DFT results

## the gas-phase dissociation SiMe3(OtBu) → SiMe2(OtBu) + CH3
PBE0-D3(BJ)//ωB97X-D3(BJ) results
remark: not checked against measurements
bond dissociation energy (BDE) at 0 K: 3.79 eV

## the gas-phase dissociation IrF5 → IrF4 + F
r²SCAN-D4//ωB97X-D3(BJ) results
remark: not checked against measurements; includes a large, rough spin-orbit shift
bond dissociation energy (BDE) at 0 K: 2.18 eV

## the gas-phase dissociation RhI4 → RhI3 + I
PBE0-D3(BJ)//ωB97X-D3(BJ) results
remark: not checked against measurements; a ground state's spin is unsure
bond dissociation energy (BDE) at 0 K: 1.55 eV

## gas-phase dissociation Rh(EtCp) → Rh + EtCp
PBE0-D3(BJ)//ωB97X-D3(BJ) results
remark: not checked against measurements; a ground state's spin is unsure; an atom's spin-orbit lowering may be too small
bond dissociation energy (BDE) at 0 K: 3.00 eV

## gas-phase dissociation Zn(OMe) → Zn + OCH3
B2GP-PLYP-D3(BJ)//ωB97X-D3(BJ) results
remark: not checked against measurements
bond dissociation energy (BDE) at 0 K: 1.19 eV

## the gas-phase dissociation SiH2(NMe2)2 → SiH(NMe2)2 + H
CCSD(T)//ωB97X-D3(BJ) results
remark: not checked against measurements
bond dissociation energy (BDE) at 0 K: 3.93 eV

## gas-phase dissociation TeMe(NCO) → TeMe + NCO
CCSD(T)//ωB97X-D3(BJ) results
remark: not checked against measurements
bond dissociation energy (BDE) at 0 K: 2.58 eV

## gas-phase dissociation IrCp(PF3) → Ir(PF3) + Cp
PBE0-D3(BJ)//ωB97X-D3(BJ) results
remark: not checked against measurements; a ground state's spin is unsure
bond dissociation energy (BDE) at 0 K: 3.29 eV